| Crystal | Space group | Method | Result |
|---|---|---|---|
| Mn1 O7 Te1 V2 | P-1 | r2SCAN+U shifted to the HSE06 gap | refractive index at 589 nm in a direction 48° from the b axis 2.11; principal refractive index at 589 nm (34° from a) 2.22; n(589 nm) at 50° from c 2.34 |
| C10H3Cl6NO | P21 | r2SCAN+rVV10 | electron effective mass m* 6.20 m₀ |
| C3 In1 V4 | P63/mmc | r²SCAN | resistivity × MFP, worst axis 55.2 ×10⁻¹⁶ Ω m² |
| Al2 Au8 Mn1 | P-1 | r²SCAN | Mn 3d PDOS per atom integrated over occupied states 5.4; occupied Mn 3d band center relative to the Fermi level -3.66 eV; Au 5d PDOS per atom integrated over occupied states 9.7; occupied Au 5d band center relative to the Fermi level -4.92 eV; Al 3p PDOS per atom integrated over occupied states 2.5; occupied Al 3p band center relative to the Fermi level -4.39 eV |
| Ga1 La2 Ni4 Si3 | P-4m2 | r²SCAN | formation energy per atom -0.73 eV atom⁻¹ |
| Pd1 Tb1 Zn1 | P-62m | r²SCAN | elastic constant C11 132 GPa; elastic constant C12 76.5 GPa; elastic constant C13 84.3 GPa; elastic constant C33 118 GPa; elastic constant C44 32.0 GPa |
| C4 Na2 O8 Sn1 | C2/c | HSE06 | theoretical energy band gap 4.10 eV |
| Ge3 Sc2 Zn6 | P-62m | r²SCAN | N_3d(E_F) of Sc in states/(eV·Sc atom) 0.49; N_3d(E_F) of Zn in states/(eV·Zn atom) 0.005; N_4s(E_F) of Ge in states/(eV·Ge atom) 0.014; N_4p(E_F) of Ge in states/(eV·Ge atom) 0.10 |
| Cu1 Mg14 Ni1 O16 | P4/mmm | r2SCAN+U | electron effective mass m* 4.10 m₀ |
| Bi1 Mn1 O5 P1 | P-1 | r2SCAN+U | minimum phosphorus–oxygen bond distance d_min 1.53 angstrom; minimum bismuth–oxygen bond distance d_min 2.10 angstrom; minimum manganese–oxygen bond distance d_min 2.10 angstrom |
| Ag4 Zn1 | C2/m | r²SCAN | minimum silver–zinc bond distance d_min 2.74 angstrom |
| Fe1 O3 Sr2 | Immm | r2SCAN+U | hydrostatic pressure coefficient of the energy gap -22.5 meV/GPa; theoretical volumetric deformation potential of the energy gap 2.27 eV; theoretical volume deformation potential of the minimum direct band gap 2.05 eV; d ln M/d ln V 0.07; bulk modulus B 101 GPa |
| Mn3 N1 Ta3 | I41md | r²SCAN | volume 13.7 Å^3/atom |
| C4 Nb3 Sc1 | Cmmm | r²SCAN | minimum niobium–carbon bond distance d_min 2.22 angstrom; minimum scandium–carbon bond distance d_min 2.27 angstrom |
| Ba1 Bi1 O3 | C2/m | r²SCAN | elastic constant C46 3.5 GPa |
| NiTcO5 | C2/c | r2SCAN+U | electron effective mass m* 2.80 m₀ |
| Cm5Nb2O12 | C2/m | r²SCAN | m_h* (∥ c) 1.9 m₀; hole effective mass along the b axis 5.3 m₀ |
| rhombohedral GaMo4Se8 | - | r²SCAN | ratio of bulk to shear moduli (K/G) 1.69; longitudinal speed of sound 4.72 km s⁻¹; shear sound velocity 2.71 km s⁻¹; Debye-averaged speed of sound 3.01 km s⁻¹; Debye characteristic temperature 327 K; κ_L,min 0.75 W/m·K |
| C18H14N2O3S | P-1 | r2SCAN+rVV10 shifted to the HSE06 gap | direct optical absorption onset E_onset at 1 μm⁻¹ 3.13 eV; theoretical offset of the absorption onset above the band gap 0.22 eV; direct optical absorption onset E_onset at 10 μm⁻¹ 3.16 eV; 589 nm absorption coefficient due to k-conserving transitions 0.00 per μm; ideal PCE at 0.5 μm absorber thickness (direct transitions only) 3.7 % |
| Ba3 Ca1 | Immm | r²SCAN | Ca-site V_zz 0.46 ×10²¹ V/m²; EFG asymmetry parameter η at the Ca site 0.90; magnitude of e²qQ/h at the Ca site 0.452 MHz; highest nuclear quadrupole resonance frequency of calcium 0.088 MHz |
| Hf2 La1 Pd9 | P4/mmm | r²SCAN | elastic constant C11 247 GPa; elastic constant C12 119 GPa; elastic constant C13 119 GPa; elastic constant C33 240 GPa; elastic constant C44 79.1 GPa; elastic constant C66 87.5 GPa |
| Eu3 Ga2 | C2/c | r²SCAN | formation energy per atom -0.48 eV atom⁻¹ |
| O6 Ru1 Sb1 Sr1 | P312 | r2SCAN shifted to the HSE06 gap | long-wavelength refractive index 2.11; electronic contribution to the dielectric constant 4.44; refractive index n (λ = 589 nm) 2.23; birefringence Δn at long wavelengths 0.197; Δn at 589 nm 0.274; direct optical absorption onset E_onset at 1 μm⁻¹ 2.69 eV |
| P2 Pd8 Y1 | C2/m | r²SCAN | real part of the dielectric function at 633 nm -7.3; imaginary part of the dielectric constant at a wavelength of 633 nm 19 |